DFT results

Q: What does MS2 give for orthorhombic Sr2Ge (Pnma) (on the lattice of Sr2Si)?
A: The conduction-band effective mass is 0.24 m_e.

Task: estimate the DFT-PBEsol result for Mg3Al2SiO8 (Cm) (+1% biaxial strain in the (010) plane).
Answer: conduction-band effective mass 0.35 m_e

Task: estimate the r2SCAN+D3(BJ) result for C14H24Si2 (C2/m) (at 1 GPa) (remark: doubtful).
Answer: conduction-band effective mass 2.06 m_e

Q: What does DFT-r2SCAN give for Rb2LiPF6 (Fm-3m) (remark: doubtful)?
A: The conduction-band effective mass is 1.49 m_e.

Q: What does HSE06+D3 give for TiBr2I2 (Cmmm) (+3.6% shear strain between [001] and [100]) (remark: doubtful)?
A: The conduction-band effective mass is 0.67 m_e.

Q: What does DFT-PBEsol give for H3GaNF3 (Aem2) (+2.25% biaxial strain in the (010) plane, other dimensions held)?
A: The conduction-band effective mass is 0.55 m_e.

Task: estimate the MS-PBEl result for ordered Ba0.5Sr0.5AgP (P-3m1) (remark: doubtful: the gap is so narrow that the bands may be inverted).
Answer: conduction-band effective mass 0.53 m_e

Q: What does DFT (LDA) give for C20H16Br2 (P-1)?
A: The conduction-band effective mass is 1.71 m_e.

Task: estimate the DFT-PBEsol result for calcite-type InBO3 (R-3c).
Answer: conduction-band effective mass 0.43 m_e

Task: estimate the DFT-r2SCAN result for SrCuSeF (P4/nmm) (+1.5% biaxial strain in the (001) plane, other dimensions held).
Answer: conduction-band effective mass 0.27 m_e

Task: estimate the DFT-PBEsol result for GaVO4 (Pnc2) (on the lattice of GaNbO4) (remark: doubtful).
Answer: conduction-band effective mass 1.71 m_e

Q: What does r2SCAN+SOC give for K2MgBr2Cl2 (I4/mmm)?
A: The conduction-band effective mass is 0.38 m_e.

Q: What does DFT-PBEsol give for ordered Al2CS0.5Se0.5 (I-4)?
A: The conduction-band effective mass is 0.31 m_e.

Task: estimate the vdW-DF3-opt1 result for CsCN (Pmmn) (remark: doubtful).
Answer: conduction-band effective mass 1.00 m_e

Q: What does rev-vdW-DF2 give for SeOI2 (P21/c) (at 1 GPa)?
A: The conduction-band effective mass is 0.77 m_e.

Q: What does DFT-HSE06 give for hexagonal diamond Si (P6_3/mmc) (+2.25% shear strain between [0001] and [1-100]) (remark: doubtful)?
A: The conduction-band effective mass is 0.27 m_e.
Experimentally, unstrained Si (phase not stated) has an electron mass of 0.19 m_e (light electrons (smaller of two masses)).